Calculated properties

Al8Mn4Ce in I4/mmm was studied in r2SCAN, where its largest atomic moment equals 2.89 μB, its magnetisation equals 0.00 T and its size of the spin polarisation at Fermi level equals 0.00 %.

Within r2SCAN, against HSE06's band edges, C on O's site in Cd4OS3 in Pmn21 is found to have a defect's deepest level, from the nearer band edge of 0.83 eV.

Within r2SCAN, La$_5$Pt$_4$ in C2/m is found to have a shear modulus of 22 GPa and a Young's modulus of 56 GPa.

Within r2SCAN, the (100) surface of CaTeO3 in P21 is found to have an ionization potential of 6.0 eV.

Silicon on the vanadium site (Si$_\text{V}$) in vanadium pentoxide (V$_2$O$_5$) in C2/m was studied in r2SCAN+rVV10, against HSE06's band edges, where its defect's deepest level, from the nearer band edge equals 1.51 eV, its defect's donor level, below the conduction-band bottom equals 1.63 eV, its defect's acceptor level, above the valence-band top equals 1.85 eV, its defect's classical barrier to capture equals 0.19 eV and its peak energy of the acceptor's emission equals 0.86 eV.

Within a search for surface states (r2SCAN), ordered ZnSn$_{0.5}$Si$_{0.5}$P$_2$ in I$\bar{4}$ (remark: may differ on a face or cut of like energy) is found to have a computed reach of empty surface states into the gap of 0.66 eV, a computed reach of filled surface states into the gap of 0.00 eV and a computed part of the gap that surface states fill of 0.66 eV.

Within r2SCANh, Mg$_6$VO$_8$ in Fm$\bar{3}$m is found to have a volume of 10 Å³ per atom.

Within r2SCAN, a (102)-oriented surface of Cu$_{11}$In$_9$ in P2/m is found to have a surface energy of 1.1 J/m².

A (010)-oriented surface of LiNi$_3$O$_4$ in C2/m was studied in r2SCAN+U+rVV10, where its surface energy equals 1.2 J/m².

double perovskite Gd$_2$ZnTiO$_6$ was studied in r2SCAN+U+rVV10, where its shear modulus equals 79 GPa and its Young's modulus equals 207 GPa.

A (211)-oriented surface of Be$_{15}$CdSn$_{16}$P$_{32}$ in P$\bar{4}$ was studied in r2SCAN (remark: may be polar), where its surface energy equals 1.0 J/m².

Within r2SCAN, a (100)-oriented surface of Ba$_5$Ag$_2$Au$_2$ in Cmce is found to have an adsorption energy of H by r2SCAN of -0.53 eV, an adsorption energy of S by r2SCAN of -2.70 eV and an adsorption energy of H less that of S by r2SCAN of 2.17 eV.

CuPt-ordered GaAs$_{0.5}$P$_{0.5}$ was studied in HSE06, where its computed least direct gap equals 1.81 eV, its computed band gap with spin-orbit coupling equals 1.71 eV, its density equals 4.71 g/cm³ and its energy above competing phases equals 11 meV/atom. In experiments on GaAs0.5P0.5 (alloy, F-43m), the smallest direct gap is 2.04 eV (polycrystal, 1e+17 carriers per cm³, 300 K, electroreflectance) and the band gap is 2.05 eV.

Within r2SCAN, CsBaPS$_4$ in Pnma is found to have a computed band gap of 2.8 eV.

Nb$_4$Zn$_2$C in Fd$\bar{3}$m was studied in r2SCAN, where its density equals 8.17 g/cm³, its energy above competing phases equals 74 meV/atom, its cohesive energy equals 5.47 eV/atom and its states at Fermi level equals 0.55 per eV per atom.

Within r2SCAN, a (210)-oriented surface of CaPdAs in Pnma is found to have a surface energy of 0.8 J/m².